crystal  space group  functional  L* (CIELAB colour)  CIELAB a*  yellowness (b*)  C* value in CIELAB color space
Pd₂AuAl₂  P4/mbm  r²SCAN  76  -5  -4  6
Sr₂AgIn₃Ga₄  P4̄m2  r²SCAN  81  -3  2  4
Sr3Pd3In8  Immm  r²SCAN  81  3  0.00  3
CaLa₂Pd₄Ge₃  P4̄m2  r²SCAN  72  0.00  3  3
Y2Pt2Si3  Cmcm  r²SCAN  74  3  -1  3
Ag3In2Sn  Cmcm  r²SCAN  89  2  0.00  2
ordered Mg₃.₅Zn₀.₅Pd  P3m1  r²SCAN  91  -4  5  6
Ba₄Zn₄N  I4/mmm  r²SCAN  66  -4  -1  4
Y2PdPt3Ga4  P-4m2  r²SCAN  78  4  6  7
CoIrGaAl  F-43m  r²SCAN  77  2  6  6
Th₂AlSi₂  Immm  r²SCAN  81  1  0.00  1
Ca₂P  Fm3̄m  r2SCAN+rVV10  51  4  -2  4